- La2 Pt1 Ru1 [P4/mmm]: r²SCAN elastic stiffness constant C$_{11}$ 160 GPa, elastic stiffness constant C$_{12}$ 51.5 GPa, elastic stiffness constant C$_{13}$ 70.2 GPa, elastic stiffness constant C$_{33}$ 158 GPa, elastic stiffness constant C$_{44}$ 13.0 GPa, elastic stiffness constant C$_{66}$ 11.9 GPa
- Co1 Sb1 Y2 [P2$_{1}$/m]: r²SCAN elastic stiffness constant C$_{46}$ 6.8 GPa
- Ca3 Na2 O10 Si3 [C2/c]: r²SCAN elastic stiffness constant C$_{44}$ 52.4 GPa, elastic stiffness constant C$_{55}$ 53.5 GPa, elastic stiffness constant C$_{66}$ 54.1 GPa, elastic stiffness constant C$_{15}$ 37.6 GPa, elastic stiffness constant C$_{25}$ 1.3 GPa, elastic stiffness constant C$_{35}$ 16.1 GPa
- As1 Cu2 Pd1 Se4 [I$\bar{4}$]: r²SCAN elastic stiffness constant C$_{11}$ 77.7 GPa, elastic stiffness constant C$_{12}$ 63.1 GPa, elastic stiffness constant C$_{13}$ 62.3 GPa, elastic stiffness constant C$_{33}$ 89.7 GPa, elastic stiffness constant C$_{44}$ 20.0 GPa, elastic stiffness constant C$_{66}$ 14.2 GPa
- Al6 Nb1 Ti5 [Immm]: r²SCAN elastic stiffness constant C$_{44}$ 124 GPa, elastic stiffness constant C$_{55}$ 89.6 GPa, elastic stiffness constant C$_{66}$ 125 GPa
- RuW2Se4 [P-1]: r²SCAN elastic stiffness constant C$_{44}$ 21.2 GPa, elastic stiffness constant C$_{55}$ 19.0 GPa, elastic stiffness constant C$_{66}$ 23.9 GPa, elastic stiffness constant C$_{14}$ 3.0 GPa, elastic stiffness constant C$_{15}$ -3.2 GPa, elastic stiffness constant C$_{16}$ 0.5 GPa
- Au3 Ba4 Sn1 [Pmm2]: r²SCAN elastic stiffness constant C$_{11}$ 41.0 GPa, elastic stiffness constant C$_{12}$ 26.4 GPa, elastic stiffness constant C$_{13}$ 29.1 GPa, elastic stiffness constant C$_{22}$ 51.1 GPa, elastic stiffness constant C$_{23}$ 21.1 GPa, elastic stiffness constant C$_{33}$ 45.0 GPa
- Cs3 In1 O3 [P2$_{1}$/c]: r2SCAN+rVV10 elastic stiffness constant C$_{46}$ 2.2 GPa
- Gd1 Pt3 [Pm$\bar{3}$m]: r²SCAN elastic stiffness constant C$_{11}$ 253 GPa, elastic stiffness constant C$_{12}$ 146 GPa, elastic stiffness constant C$_{44}$ 86.1 GPa
- Cu1 Mn1 Se4 Zn2 [I$\bar{4}$2m]: r²SCAN elastic stiffness constant C$_{11}$ 74.9 GPa, elastic stiffness constant C$_{12}$ 56.4 GPa, elastic stiffness constant C$_{13}$ 54.9 GPa, elastic stiffness constant C$_{33}$ 83.8 GPa, elastic stiffness constant C$_{44}$ 28.6 GPa, elastic stiffness constant C$_{66}$ 24.3 GPa
- Mg2 Pd2 Zn3 [C2/m]: r²SCAN elastic stiffness constant C$_{44}$ 43.8 GPa, elastic stiffness constant C$_{55}$ 27.2 GPa, elastic stiffness constant C$_{66}$ 29.8 GPa, elastic stiffness constant C$_{15}$ 2.6 GPa, elastic stiffness constant C$_{25}$ 13.1 GPa, elastic stiffness constant C$_{35}$ 15.9 GPa
- Ge1 Sc5 Se5 [C2/m]: r²SCAN elastic stiffness constant C$_{11}$ 139 GPa, elastic stiffness constant C$_{12}$ 27.9 GPa, elastic stiffness constant C$_{13}$ 40.4 GPa, elastic stiffness constant C$_{22}$ 181 GPa, elastic stiffness constant C$_{23}$ 28.2 GPa, elastic stiffness constant C$_{33}$ 146 GPa